Calculated properties

formula  case  method  remark  result
single interstitial Ni atom in a-HfSiO₄  q = -1, ensemble mean over amorphous models, lowest-energy site in each  r²SCAN  a learned potential made the glass  Bader effective charge of Ni, positive for electron loss 0.13 e; total magnetization 1 μ_B
single interstitial Ni atom in a-ZrO₂  charge state 0, averaged over cells  r²SCAN  a learned potential made the glass  Bader net charge qB of Ni at the top of the migration barrier 0.34 e; total spin magnetic moment at the top of the migration barrier 0.0 μ_B; d_min(Ni–X), X = any atom, migration saddle point 1.87 Å; strain energy of the amorphous host at the migration saddle point 1.12 eV